{"formula": "tetragonal Hg2BeSeTe2", "sg": "I-4m2", "xc": "rSCAN", "remark": "doubtful: the gap is so narrow that the bands may be inverted", "conduction-band effective mass [m0]": 0.04}
{"formula": "Mg2SnSiO6", "sg": "Cc", "xc": "r2SCAN meta-GGA", "conduction-band effective mass [m0]": 0.43}
{"formula": "triclinic H12CuSnN2O6", "sg": "P-1", "xc": "rev-vdW-DF2", "remark": "doubtful", "conduction-band effective mass [m0]": 3.31}
{"formula": "monoclinic CdIn2Se2Te2", "sg": "C2", "case": "-3% uniaxial strain along [100]", "xc": "DFT (PBE)", "conduction-band effective mass [m0]": 0.10}
{"formula": "MoSTe", "case": "sheet, +2% uniaxial strain along a shortest lattice vector", "xc": "PBEsol+D3(BJ)", "conduction-band effective mass [m0]": 0.63}
{"formula": "rhombohedral ScBi2SbTe6", "sg": "R3m", "case": "+2.4% biaxial strain in the (0001) plane, other dimensions held", "xc": "DFT-LDA", "conduction-band effective mass [m0]": 0.24}
{"formula": "orthorhombic CaSrTi2O6", "sg": "Amm2", "case": "-3% biaxial strain in the (001) plane, other dimensions held", "xc": "DFT (PBE)", "conduction-band effective mass [m0]": 0.56}
{"formula": "gamma-CuBr", "xc": "r2SCAN meta-GGA", "conduction-band effective mass [m0]": 0.19, "lab value": "electron mass 0.28 m_e (from emission band temperature shift, exciton-electron collision emission)"}
{"formula": "HfGeTe4", "sg": "Cmc21", "xc": "rev-vdW-DF2", "conduction-band effective mass [m0]": 0.33}
{"formula": "WMoSe4", "sg": "P-6m2", "case": "+2% biaxial strain in the (0001) plane, other dimensions held", "xc": "r2SCAN+D3(BJ)", "conduction-band effective mass [m0]": 0.68}
{"formula": "trigonal InGa3Se2S2", "sg": "P3m1", "xc": "PBE+D3(BJ)", "conduction-band effective mass [m0]": 0.14}
{"formula": "rhombohedral AlB3N2P2", "sg": "R3m", "case": "at 9 GPa", "xc": "GFN1-xTB (tight binding)", "conduction-band effective mass [m0]": 0.36}
{"formula": "tetragonal AlTaO4", "sg": "P-4m2", "case": "at 8 GPa", "xc": "r2SCAN meta-GGA", "remark": "doubtful", "conduction-band effective mass [m0]": 0.87}
{"formula": "monoclinic Pb3ZrTi2O9", "sg": "Pm", "case": "-1.5% uniaxial strain along [010]", "xc": "DFT (PBEsol)", "remark": "doubtful", "conduction-band effective mass [m0]": 1.03}
{"formula": "trigonal PbZnSeTe", "sg": "P3m1", "xc": "DFT-LDA", "remark": "doubtful: the gap is so narrow that the bands may be inverted", "conduction-band effective mass [m0]": 0.34}
{"formula": "MnCl2", "sg": "C2/m", "case": "-2% biaxial strain in the (001) plane", "xc": "rev-vdW-DF2", "remark": "doubtful", "conduction-band effective mass [m0]": 2.03}
{"formula": "monoclinic InGaAl2N4", "sg": "Pm", "xc": "DFT (PBE)", "conduction-band effective mass [m0]": 0.20}
{"formula": "tetragonal KMgSb", "sg": "P4/nmm", "xc": "DFT (PBE)", "conduction-band effective mass [m0]": 0.19}
{"formula": "rhombohedral ordered CdS0.8Se0.2", "sg": "R3m", "xc": "r2SCAN+D4", "conduction-band effective mass [m0]": 0.14}
{"formula": "trigonal ordered WS1.25Se0.75", "sg": "P3m1", "case": "-1% biaxial strain in the (0001) plane", "xc": "GFN1-xTB (tight binding)", "conduction-band effective mass [m0]": 0.86}
{"formula": "hexagonal ordered PbS0.25Se0.75", "sg": "P-6m2", "xc": "r2SCAN meta-GGA", "conduction-band effective mass [m0]": 0.28}
{"formula": "rock-salt LiBr", "sg": "Fm-3m", "xc": "DFT (PBE)", "conduction-band effective mass [m0]": 0.35}
{"formula": "Ga4N3Cl3", "case": "sheet, -2% uniaxial strain along a shortest lattice vector", "xc": "PBE+D3(BJ)", "conduction-band effective mass [m0]": 0.40}
{"formula": "trigonal ZnS", "sg": "P3m1", "xc": "GLLB-SC", "conduction-band effective mass [m0]": 0.20, "lab value": "ZnS (phase not stated): electron mass 0.28 m_e (at Γ)"}